surface step CCCC* ⟶ CCC* + C* on the silicon-terminated (112) facet of tetragonal WSi₂ by rev-vdW-DF2 (remark: the surface itself rearranges) => magnitude of the TS imaginary frequency with the slab atoms held fixed 244 cm-1
low-density amorphous structure of InGaZnO₄ at 5.24 grams per cubic centimetre, O atom (neighbours Ga at 1.98 Å (which has 5 O), Ga at 2.05 Å (4 O), In at 2.08 Å (3 O); 2.33 Å from the defect) at an O vacancy with one H 2.5 Å away (charge 0; as H on metal; the missing O was bonded to 1 In, 1 Ga and 1 Zn; the metals nearest to the vacant site are In at 2.0 Å, Zn at 2.2 Å, In at 2.6 Å, Ga at 3.1 Å and Zn at 3.1 Å) by HSE06 on r²SCAN geometries (remark: not checked against measurements; a learned potential made the glass; this form is never the stable one in HSE06) => A_iso(¹⁷O) -18.1 MHz, ¹⁷O hyperfine tensor eigenvalue closest to zero -5.6 MHz, oxygen-17 principal hyperfine parameter A of intermediate magnitude -6.2 MHz, ¹⁷O hyperfine tensor eigenvalue of greatest magnitude -42.6 MHz
bixbyite-phase In₂O₃(111) after hydroxylation, with 3.4 OH/nm² in bridging positions, Sn atom (in C4H13N2OSn; bonded to O and 2 N, and to 2 O of the surface) of the adsorbed product of the step O-Sn(NMe2)3* + H2O → O-Sn(NMe2)2(OH)* + HNMe2 (earlier: Sn(NMe2)4 binds at O-H and loses NMe2 as HNMe2), surface coverage 0.56 nm⁻² by r²SCAN+rVV10 (remark: the product may have lower forms) => bond distance R(Sn–O) 2.02 Å, shortest Sn–N bond length 2.12 Å, d_max(Sn–N) 2.14 Å, shortest Sn–O bond length to the surface 1.96 Å, longest adsorbate–surface Sn–O bond 2.18 Å, z − z(top heavy atom of the adsorbate-free surface) 1.4 Å
short-circuited W(110)/HfO₂(001)/W(110) capacitor with a polar Pca2_1 film, 8 cation planes thick, bcc W strained to fit the film, abrupt single-domain model, polarization counted from cubic fluorite, with 1/2 N added for each outermost cation at its top interface, polarized away from the top interface by TASK on r²SCAN+rVV10 geometries (remark: the same calculation in HSE06 missed its lab check) => electron Schottky barrier height with polarization pointing away from the interface 2.48 eV, Φn (P pointing toward the interface) 2.86 eV, hole barrier height for polarization directed away from the interface 3.38 eV, Φp (P pointing toward the interface) 2.99 eV
α-cristobalite SiO₂(101) with a single-silanol density of 4.9 nm⁻², band of the bend of OH bonded to Si (mixed with the Si-O stretch of OH bonded to Si; motion of the slab's own bonds; 4 modes per cell) at the reacting site before the step O-H* + MoOCl4 → O-MoOCl3* + HCl, A_cell = 1.6 nm² by r²SCAN+rVV10 (remark: such values missed their lab check in r2SCAN+rVV10) => intensity-weighted mean harmonic frequency 984 cm-1
amorphous Ga-Zn oxide (Ga:Zn = 2:1), O atom (bonded to 3 Ga; 3.29 Å from the defect) at an O vacancy (charge +2; the missing O was bonded to 2 Ga and 1 Zn; nearest metals Ga at 1.9 Å, Ga at 2.1 Å, Zn at 2.5 Å, Ga at 3.4 Å and Ga at 3.5 Å) by LAK on r²SCAN geometries (remark: such values missed their lab check; a learned potential made the glass) => NQCC C_Q for ¹⁷O 4.65 MHz
wurtzite ZnO [No. 186], substitutional Sb on the Zn site (Sb_Zn), spin-polarized, total moment 0 μB at charge state +3 and 1 μB at charge state +2, not the lowest-energy structure but a metastable one at charge state +2 by DD-r²SCAN (remark: one charge is never the lowest (negative U)) => mass-weighted displacement ΔQ between charge states +3 and +2 1.72 amu^½ Å, maximum atomic displacement between charge states +3 and +2 0.19 Å
baddeleyite (ZrO₂), complex formed by substitutional C on the O site and substitutional C on the O site (C_O–C_O), charge +1, spin 1/2, on the O site with 3 Zr at a mean 2.09 Å and the O site with 3 Zr at a mean 2.09 Å, about C1 symmetry, nucleus: O with 4 Zr at 2.12 to 2.31 Å, 3.69 Å from the atom with the most spin by DD-PBE0 on HSE06 geometries => isotropic ¹⁷O hyperfine constant A_iso -5.98 MHz, ¹⁷O anisotropic hfi parameter (A∥ − a)/2 -2.06 MHz, CQ(¹⁷O) 0.68 MHz, integrated spin magnetization in the atom's Voronoi volume 0.018 electrons
amorphous In-Zn-O (In:Zn = 1:3) containing one interstitial N₂ molecule, averaged over sites lining the voids by DD-PBE0 + transition-state theory with r²SCAN prefactors (remark: a learned potential made the glass; not checked against measurements; a lower hop is often missed; one hop doesn't show how mobile it is) => decimal logarithm of the lowest-barrier N₂ hopping rate per second at 100 °C, charge 0 -6.8, decimal logarithm of the lowest-barrier N₂ hopping rate per second at 250 °C, charge 0 -1.1, decimal logarithm of the lowest-barrier N₂ hopping rate per second at 400 °C, charge 0 2.0
amorphous HfO2 on monolayer WSe2, Se vacancy (charge -1; spin moment 1 μB; 1.6 Å into the monolayer WSe2 from the interface; nearest its centre are W at 2.4 Å, W at 2.4 Å and W at 2.6 Å) in a stack by PBEsol on HSE06+D3(BJ) geometries (remark: atoms' shifts narrowly missed their lab check; one small model of the interface) => mean initial-state W 4f core-level shift (CLS) in binding energy due to the defect for 2 atoms at 2.4 Å from its centre -0.43 eV, W 4f ΔBE due to the defect (initial state, single atom, r = 2.6 Å from the defect centre) -0.61 eV, O 1s ΔBE due to the defect (initial state, single atom, r = 3.0 Å from the defect centre) -0.09 eV, Se 3d ΔBE due to the defect (initial state, single atom, r = 3.1 Å from the defect centre) -0.34 eV, mean initial-state Se 3d core-level shift (CLS) in binding energy due to the defect for 4 atoms at 3.2 Å from its centre -0.31 eV, Se 3d ΔBE due to the defect (initial state, single atom, r = 3.3 Å from the defect centre) -0.32 eV
aqueous conversion of [NbO(C3H2O4)(C3H3O4)(H2O)2] (distorted pentagonal bipyramidal, singlet, ligand bound by 4 carboxyl O, protonated at carboxyl O) to [NbO(C3H3O4)(C3H4O4)(OH)2] (octahedral, singlet, ligand bound by 3 carboxyl O, protonated at carboxyl O ×3), balanced by liquid water; ligand, in any protonation state: malonate by ωB97M-V/SMD//B3LYP-D4 with no outer waters (remark: not checked against measurements) => standard Gibbs energy change (ΔG°, 25 °C) 4.0 kJ mol⁻¹
missing In atom near the Al₂O₃/InP(001) interface, In-terminated on the InP side, interface 1 (Al₂O₃ on the upper cation-terminated (001) face of InP), 1.2 Å into InP, bonded to 2 O + 2 P by HISS (remark: one site in one model; the same calculation in HSE06 missed its lab check) => effective Hubbard correlation energy U of the defect at charge -2 0.14 eV